Computed values

formula & space group & case & theory & remark & result \\
\hline
orthorhombic BaCaMgAs$_2$ & Cmc2$_1$, No. 36 & at 300 K & r2SCAN+rVV10 & - & ω at 50% κ$_{ph}$ accumulation 44 1/cm; ω at 90% κ$_{ph}$ accumulation 128 1/cm \\
monoclinic CuSn$_2$As$_3$ & Cc, No. 9 & at 300 K & r2SCAN+rVV10 & metallic, and in good metals electrons carry most of the heat; the lattice part leaves out scattering by electrons, so may be too high & κ$_{ph}$ 12 W/mK; lattice thermal conductivity κ$_{pure}$ of isotopically pure material 12 W/mK; lattice contribution to the thermal conductivity with 100 nm grains 4.9 W/mK; thermal diffusivity of the lattice 7.6 mm²/s; isochoric heat capacity Cv 1.56 MJ/(m³ K); heat-capacity-weighted relative anharmonic linewidth (% of phonon frequency) 1.2 \\
monoclinic MgCo$_3$MnO$_8$ & C2, No. 5 & at 600 K & r2SCAN+U & - & single-grain lattice thermal conductivity κ$_l$ (a axis, 100 nm grain) 11 W/mK; lattice thermal conductivity κ$_L$ of an individual 100 nm crystallite along the b axis 12 W/mK; grain-interior phonon thermal conductivity parallel to c at 100 nm grain size 6.5 W/mK \\
Ca$_3$PCl$_3$ perovskite & - & - & r2SCAN+rVV10 & - & shortest Ca–Cl distance 2.83 angstrom; shortest Ca–P distance 2.83 angstrom \\
triclinic H$_5$As$_3$O$_{10}$ & P$\bar{1}$, No. 2 & n-type carriers & r2SCAN + spin-orbit coupling & - & Seebeck coefficient α for a doping density of 1e+18/cm³ at 600 K -506 μV/K; Seebeck coefficient α for a doping density of 1e+19/cm³ at 600 K -310 μV/K; Seebeck coefficient α for a doping density of 1e+20/cm³ at 600 K -134 μV/K \\
CoMo2S4 & C2/c & - & r²SCAN & - & calculated direct gap E$_g$^dir 0.16 eV \\
trigonal SrMnPtO$_6$ & P312, No. 149 & at 600 K & r²SCAN & - & third-order anharmonic force in classically sampled thermal configurations as a percent of the harmonic force 21; percent 4-phonon contribution to τ⁻¹ of heat-carrying phonons 12; 100 × κ$_C$/(κ$_P$ + κ$_C$) 9 \\
hexagonal La$_3$AuSnS$_7$ & P6$_3$, No. 173 & - & r²SCAN & signs depend on the cell's orientation & NLO coefficient d31 -8.10 pm/V; NLO coefficient d33 1.60 pm/V \\